Relaxed structures from a DFT study of these cases:
- solid Fe(C16H23Si)2 (C16H23Si has SMILES CC(C)(C)c1c[c-]([Si](C)(C)C)c2ccccc12); molecular crystal, an ordered model of a disordered crystal
- gaseous Fe(C16H23Si)2 (C16H23Si has SMILES CC(C)(C)c1c[c-]([Si](C)(C)C)c2ccccc12); an ordered model of a disordered crystal

They can include metastable forms, forms that only their symmetry keeps from distorting, and reference structures, such as a clean host or a free molecule. Many lattices were held, and may come from another functional.

The crystal (Fe(C16H23Si)2), relaxed in rev-vdW-DF2 with the lattice free:
{"group": "P2_1/c", "cell": {"a": 18.84, "b": 9.786, "c": 17.955, "beta": 118.26}, "sites": [["C", "4e", 0.0142, 0.1773, 0.2822], ["C", "4e", 0.0376, 0.1152, 0.4282], ["C", "4e", 0.0391, 0.5923, 0.4397], ["C", "4e", 0.0442, 0.0454, 0.9273], ["C", "4e", 0.0791, 0.1453, 0.3737], ["C", "4e", 0.103, 0.6834, 0.4533], ["C", "4e", 0.1144, 0.0985, 0.9266], ["C", "4e", 0.1263, 0.0183, 0.372], ["C", "4e", 0.1347, 0.2319, 0.9067], ["C", "4e", 0.1375, 0.1138, 0.6625], ["C", "4e", 0.1637, 0.2459, 0.6647], ["C", "4e", 0.1679, 0.0038, 0.6337], ["C", "4e", 0.1726, 0.6361, 0.4552], ["C", "4e", 0.18, 0.0056, 0.9416], ["C", "4e", 0.188, 0.581, 0.6662], ["C", "4e", 0.2105, 0.2165, 0.9071], ["C", "4e", 0.2249, 0.2269, 0.1414], ["C", "4e", 0.2254, 0.0259, 0.6086], ["C", "4e", 0.2418, 0.08, 0.932], ["C", "4e", 0.2566, 0.1603, 0.6134], ["C", "4e", 0.273, 0.1067, 0.1487], ["C", "4e", 0.2733, 0.5269, 0.6918], ["C", "4e", 0.2829, 0.6437, 0.3433], ["C", "4e", 0.3166, 0.0031, 0.2876], ["C", "4e", 0.3205, 0.6375, 0.6729], ["C", "4e", 0.3246, 0.208, 0.6038], ["C", "4e", 0.3351, 0.1505, 0.1295], ["C", "4e", 0.3626, 0.1341, 0.8677], ["C", "4e", 0.3628, 0.5297, 0.0103], ["C", "4e", 0.4118, 0.5676, 0.5191], ["C", "4e", 0.4477, 0.5055, 0.203], ["C", "4e", 0.4848, 0.2017, 0.5972], ["Fe", "4e", 0.2261, 0.1752, 0.0252], ["H", "4e", 0.0067, 0.6116, 0.585], ["H", "4e", 0.013, 0.6852, 0.0866], ["H", "4e", 0.013, 0.0107, 0.4164], ["H", "4e", 0.0154, 0.1332, 0.0614], ["H", "4e", 0.0216, 0.7322, 0.7198], ["H", "4e", 0.0274, 0.5901, 0.2452], ["H", "4e", 0.0419, 0.1973, 0.2411], ["H", "4e", 0.0801, 0.1245, 0.4958], ["H", "4e", 0.0854, 0.5699, 0.8467], ["H", "4e", 0.0935, 0.0927, 0.6845], ["H", "4e", 0.0963, 0.7079, 0.9625], ["H", "4e", 0.1404, 0.173, 0.1888], ["H", "4e", 0.145, 0.5994, 0.1318], ["H", "4e", 0.1501, 0.58, 0.5972], ["H", "4e", 0.1545, 0.0339, 0.331], ["H", "4e", 0.1576, 0.5211, 0.6946], ["H", "4e", 0.1741, 0.5076, 0.9359], ["H", "4e", 0.192, 0.6867, 0.6891], ["H", "4e", 0.2205, 0.7074, 0.4634], ["H", "4e", 0.2257, 0.6143, 0.2883], ["H", "4e", 0.2415, 0.2026, 0.3923], ["H", "4e", 0.2497, 0.5601, 0.0887], ["H", "4e", 0.2718, 0.734, 0.3728], ["H", "4e", 0.2835, 0.0814, 0.303], ["H", "4e", 0.2933, 0.6566, 0.6045], ["H", "4e", 0.3133, 0.1593, 0.8043], ["H", "4e", 0.3178, 0.5992, 0.0127], ["H", "4e", 0.3193, 0.7338, 0.7041], ["H", "4e", 0.3203, 0.59, 0.8236], ["H", "4e", 0.3254, 0.6737, 0.32], ["H", "4e", 0.334, 0.0224, 0.4487], ["H", "4e", 0.3781, 0.042, 0.3084], ["H", "4e", 0.3831, 0.0852, 0.1322], ["H", "4e", 0.3832, 0.2303, 0.9036], ["H", "4e", 0.3841, 0.6087, 0.6965], ["H", "4e", 0.3891, 0.6374, 0.5512], ["H", "4e", 0.4008, 0.566, 0.2081], ["H", "4e", 0.4122, 0.5936, 0.0128], ["H", "4e", 0.413, 0.0929, 0.8595], ["H", "4e", 0.4483, 0.0117, 0.0646], ["H", "4e", 0.4522, 0.6271, 0.5027], ["H", "4e", 0.4608, 0.235, 0.0398], ["H", "4e", 0.4678, 0.6355, 0.9027], ["H", "4e", 0.4748, 0.0635, 0.7581], ["H", "4e", 0.4865, 0.7299, 0.3475], ["H", "4e", 0.4949, 0.5768, 0.207], ["Si", "4e", 0.3266, 0.0035, 0.9192], ["Si", "4e", 0.4034, 0.095, 0.6009]]}

A free molecule (32 C, 1 Fe, 46 H and 2 Si atoms), relaxed in rev-vdW-DF2:
81
pbc="F F F"
H 4.386 2.573 -1.341
H 3.978 -1.682 3.001
H 3.09 2.345 -3.453
H 1.962 -1.807 4.456
H 3.319 2.292 0.848
H 3.784 -1.535 0.562
H 0.687 1.76 -3.405
H -0.309 -1.72 3.481
H 1.96 1.967 4.22
H 2.767 2.488 2.736
H 2.197 0.805 2.89
H -0.354 2.05 4.503
H -0.494 0.6 3.474
H -1.515 2.031 3.159
H 0.65 4.192 3.584
H -0.505 4.136 2.222
H 1.246 4.251 1.902
H 0.988 -0.547 -3.376
H 0.238 -2.167 -3.412
H 1.798 -1.896 -4.216
H 3.24 -0.225 -1.81
H 3.764 -1.357 -3.084
H 4.038 -1.763 -1.385
H 2.792 -3.825 -2.901
H 1.223 -4.06 -2.079
H 2.707 -3.83 -1.117
H -3.072 0.371 -4.123
H -2.448 -0.812 -2.952
H -1.318 0.134 -3.945
H -2.104 4.037 -2.266
H -3.019 3.362 -3.638
H -1.241 3.279 -3.62
H -3.904 2.42 -0.446
H -3.964 0.642 -0.479
H -4.722 1.581 -1.783
H -1.824 -3.606 3.012
H -1.938 -4.468 1.463
H -3.42 -4.048 2.36
H -3.492 0.178 1.772
H -2.655 -0.557 3.157
H -4.258 -1.152 2.668
H -3.632 -1.452 -1.029
H -4.618 -2.576 -0.071
H -3.204 -3.177 -0.965
H -1.839 1.53 1.078
H -0.943 -1.827 -1.631
C 3.322 2.33 -1.287
C 2.988 -1.658 2.54
C 2.583 2.191 -2.498
C 1.834 -1.72 3.375
C 2.727 2.169 -0.058
C 2.881 -1.571 1.171
C 1.252 1.852 -2.474
C 0.572 -1.658 2.837
C 1.96 1.85 3.124
C -0.513 1.699 3.471
C 0.488 3.805 2.565
C 1.193 -1.626 -3.336
C 3.326 -1.287 -2.074
C 2.182 -3.52 -2.035
C 0.588 2.262 2.558
C 1.957 -1.99 -2.053
C -2.269 0.181 -3.392
C -2.14 3.207 -2.99
C -3.853 1.539 -1.106
C -2.413 -3.693 2.086
C -3.295 -0.774 2.287
C -3.586 -2.331 -0.371
C -0.907 1.604 0.522
C -0.297 -1.733 -0.761
C 1.327 1.892 0.018
C 1.59 -1.581 0.561
C 0.591 1.697 -1.221
C 0.416 -1.589 1.421
C 0.379 1.82 1.117
C 1.133 -1.659 -0.817
C -0.806 1.47 -0.91
C -0.774 -1.639 0.596
Si -2.252 1.549 -2.098
Si -2.513 -2.057 1.152
Fe 0.304 0.032 0.06
